Simulation summary

cubic perovskite PbTiO3 / HSE03 / calculated band gap 2.48 eV
HfSiC2 [P3m1], under +1.5% shear between [1-100] and [0001] / GW (G₀W₀@PBE) / calculated band gap 1.53 eV
ZrTiNbN3 [Imm2], +0.8% (001) biaxial strain / DFT (PBE) / calculated band gap 0.00 eV
CsGeI2Br [Pmmm], uniaxial [100] strain of -2% / DFT (PBE) / calculated band gap 1.58 eV
BTaO4 [I4_1/amd] / DFT-LDA / calculated band gap 3.54 eV
Na3BiSe3 [P2_13], P = 0.5 GPa / DFT (PBE) / calculated band gap 1.82 eV
CaTaO3 [I4/mcm], at the lattice parameters of CaRuO3 / DFT (PBE) / calculated band gap 0.00 eV
NbWMo2S8 [Imm2] / vdW-DF / calculated band gap 0.00 eV
ordered Ge0.5Si0.5O2 [P2_1], +3% (001) biaxial strain / rSCAN / calculated band gap 4.96 eV
Ge3Si3N8 [P-6], +1.2% biaxial strain in the (0001) plane / DFT (PBEsol) / calculated band gap 2.89 eV
rhombohedral WS2 / HSE06@PBE / calculated band gap 1.35 eV; vs lab value: optical gap = 2.07 eV (3R)
ordered In0.8Al0.2Sb [I-4] / DFT-LDA / calculated band gap 0.00 eV
Mg2CdZnO4 [R3m] / PBE0 / calculated band gap 3.55 eV
Te3Cl2 [P2_1/c] / r²SCAN+D3(BJ) / calculated band gap 1.54 eV; vs lab value: optical gap = 1.3 eV (powder, diffuse reflectance)
KScSTe [R3m] / HSE06 hybrid DFT / calculated band gap 1.56 eV
Sn2GeSiTe8 [P-42m] / HSEsol / calculated band gap 0.00 eV
CrFeAlSb [P21], +2% uniaxial strain along [001] / optB86b-vdW / calculated band gap 0.00 eV
GaAl3As3Sb [Cm] / GLLB-SC / calculated band gap 1.64 eV
NaLiSn4O6 [P-3m1] / DFT (PBEsol) / calculated band gap 0.00 eV
Cd5Se2Te3 [I-4m2], +3.6% shear strain between [110] and [001] / HSE06 hybrid DFT / calculated band gap 1.36 eV; vs lab value: unstrained CdSe0.4Te0.6 (alloy): band gap = 1.32 eV (minimum of gap versus composition)
FeSi [Fm-3m] / DFT-LDA (remark: not the ground state) / calculated band gap 0.00 eV; vs lab value: FeSi (B20, P213): band gap = 0.06 eV (approximate value)
Rb3Cl2Br [P-6m2] / GW (G₀W₀@LDA) / calculated band gap 6.77 eV
Ba2SrHf3O9 [Cmmm] / DFT (PBE) / calculated band gap 3.60 eV
CdZnSeTe [P3m1], uniaxial [11-20] strain of +1.6% / r²SCAN+D3(BJ) / calculated band gap 1.21 eV
SiGe [Cm] / HSE06 hybrid DFT / calculated band gap 1.09 eV; vs lab value: Si0.5Ge0.5 (alloy, amorphous): optical gap = 1.43 eV (film, hydrogenated a-Si,Ge:H, about 50 at.% Ge, magnetron sputtered, Tauc plot)
CuCo4AlSe8 [F-43m], uniaxial [111] strain of -1.5% / PBE0 (remark: doubtful: the k-points may have missed a band edge, or a crossing of bands) / calculated band gap 1.70 eV
FeNiSn2 [P6/mmm] / DFT (PBEsol) / calculated band gap 0.00 eV
ordered Mg0.125Zn0.875O [C2/m], +0.5% (001) biaxial strain / DFT (PBEsol) / calculated band gap 1.11 eV
K2Se [P6_3/mmc], P = 0.5 GPa / WC / calculated band gap 1.60 eV
Ni2PI [P-6m2] / r2SCAN meta-GGA / calculated band gap 0.00 eV
CdZnAsI [R3m], -3% (0001) biaxial strain / DFT (PBE) / calculated band gap 0.00 eV
ZrI4 [P2/c], P = 6 GPa / HSE06@PBE / calculated band gap 1.91 eV